Within r2SCAN, HfAu5Ag2 (Fmmm) is found to have a density of electronic states g(E) within roughly 0.4 eV on either side of the Fermi level of 0.313 states/eV per atom.

Within HSE03, Zn₃Zr₄Hf (P4/mmm) is found to have a density of electronic states g(E) within roughly 0.4 eV on either side of the Fermi level of 0.647 states/eV per atom.